AlSi$_{2}$Tm$_{2}$ (Immm, No. 71) by r2SCAN meta-GGA (remark: metallic, and in good metals electrons carry most of the heat) → carrier thermal conductivity at 300 K according to the Wiedemann–Franz law 30 W/mK, bulk-to-shear modulus ratio 1.50, longitudinal elastic wave velocity (v$_{l}$) 5.09 km s⁻¹, v$_{t}$ 3.03 km s⁻¹, average sound velocity 3.35 km s⁻¹, Θ$_{D}$ 371 K, κ$_{min}$ 0.86 W/mK
C$_{6}$Hf$_{5}$Nb (C2/m, No. 12) by r2SCAN meta-GGA (remark: metallic, and in good metals electrons carry most of the heat) → carrier thermal conductivity at 300 K according to the Wiedemann–Franz law 45 W/mK, bulk-to-shear modulus ratio 1.26, longitudinal elastic wave velocity (v$_{l}$) 6.67 km s⁻¹, v$_{t}$ 4.15 km s⁻¹, average sound velocity 4.57 km s⁻¹, Θ$_{D}$ 590 K, κ$_{min}$ 1.6 W/mK
C$_{2}$SSeZr$_{4}$ (P$\bar{6}$m2, No. 187) by r2SCAN meta-GGA (remark: metallic, and in good metals electrons carry most of the heat) → carrier thermal conductivity at 300 K according to the Wiedemann–Franz law 43 W/mK, bulk-to-shear modulus ratio 1.44, longitudinal elastic wave velocity (v$_{l}$) 7.02 km s⁻¹, v$_{t}$ 4.21 km s⁻¹, average sound velocity 4.66 km s⁻¹, Θ$_{D}$ 551 K, κ$_{min}$ 1.4 W/mK
B$_{6}$ScTi$_{2}$ (P6/mmm, No. 191) by r2SCAN meta-GGA (remark: metallic, and in good metals electrons carry most of the heat) → carrier thermal conductivity at 300 K according to the Wiedemann–Franz law 110 W/mK, bulk-to-shear modulus ratio 0.95, longitudinal elastic wave velocity (v$_{l}$) 11.6 km s⁻¹, v$_{t}$ 7.70 km s⁻¹, average sound velocity 8.42 km s⁻¹, Θ$_{D}$ 1206 K, κ$_{min}$ 3.5 W/mK
B$_{2}$Ru$_{2}$Sm (Fddd, No. 70) by r2SCAN meta-GGA (remark: metallic, and in good metals electrons carry most of the heat) → carrier thermal conductivity at 300 K according to the Wiedemann–Franz law 14 W/mK, bulk-to-shear modulus ratio 3.13, longitudinal elastic wave velocity (v$_{l}$) 5.61 km s⁻¹, v$_{t}$ 2.65 km s⁻¹, average sound velocity 2.99 km s⁻¹, Θ$_{D}$ 364 K, κ$_{min}$ 1.0 W/mK
YNi2Zn3 (P6/mmm) by r2SCAN meta-GGA (remark: metallic, and in good metals electrons carry most of the heat) → carrier thermal conductivity at 300 K according to the Wiedemann–Franz law 57 W/mK, bulk-to-shear modulus ratio 2.18, longitudinal elastic wave velocity (v$_{l}$) 5.10 km s⁻¹, v$_{t}$ 2.72 km s⁻¹, average sound velocity 3.04 km s⁻¹, Θ$_{D}$ 366 K, κ$_{min}$ 0.96 W/mK
BCaNNi (P4/nmm, No. 129) by r2SCAN meta-GGA (remark: metallic, and in good metals electrons carry most of the heat) → carrier thermal conductivity at 300 K according to the Wiedemann–Franz law 15 W/mK, bulk-to-shear modulus ratio 1.71, longitudinal elastic wave velocity (v$_{l}$) 7.49 km s⁻¹, v$_{t}$ 4.29 km s⁻¹, average sound velocity 4.77 km s⁻¹, Θ$_{D}$ 626 K, κ$_{min}$ 1.7 W/mK
Bi$_{4}$Sc$_{5}$Te (I4/m, No. 87) by r2SCAN+rVV10 (remark: metallic, and in good metals electrons carry most of the heat) → r²SCAN Wiedemann-Franz electronic thermal conductivity κ$_{el}$ at 300 K 30 W/mK, bulk-to-shear modulus ratio 1.70, longitudinal elastic wave velocity (v$_{l}$) 4.00 km s⁻¹, v$_{t}$ 2.30 km s⁻¹, average sound velocity 2.55 km s⁻¹, Θ$_{D}$ 255 K, κ$_{min}$ 0.54 W/mK